Computed values

Task: estimate the DFT-PBEsol result for Al4BN4P (space group Cm) (remark: doubtful: the cell and its end members may not have kept one structure).
Answer: energy of mixing from B5N4P and Al5N4P in the Imm2 structure 166.8 meV/atom